Calculations on manganese gallium sulfide (MnGa2S4) (I-42m) with r2SCAN shifted to the HSE06 gap yield a n∞ of 2.31, a high-frequency relative permittivity of 5.32, a real part of the complex refractive index at 589 nm of 2.41, a long-wavelength birefringence of 0.051, an optical anisotropy Δn (589 nm) of 0.063 and a direct absorption edge (α = 1 μm⁻¹) of 2.82 eV. Calculations on Ca1 Np1 O8 Se2 (P-1) with r2SCAN shifted to the HSE06 gap yield a n∞ of 1.87, a high-frequency relative permittivity of 3.50, a real part of the complex refractive index at 589 nm of 1.92, a long-wavelength birefringence of 0.076, an optical anisotropy Δn (589 nm) of 0.092 and a reciprocal dispersive power of 26. Calculations on cesium strontium fluoride (CsSrF3) (R-3c) with r2SCAN shifted to the HSE06 gap yield a n∞ of 1.47, a high-frequency relative permittivity of 2.17, a real part of the complex refractive index at 589 nm of 1.48, a long-wavelength birefringence of 0.002, an optical anisotropy Δn (589 nm) of 0.002 and a reciprocal dispersive power of 88. With r2SCAN+U shifted to the HSE06 gap, we obtain for NiCo3F8 (P1) a n∞ of 1.49, a high-frequency relative permittivity of 2.21, a real part of the complex refractive index at 589 nm of 1.50, a long-wavelength birefringence of 0.027, an optical anisotropy Δn (589 nm) of 0.029 and a reciprocal dispersive power of 58.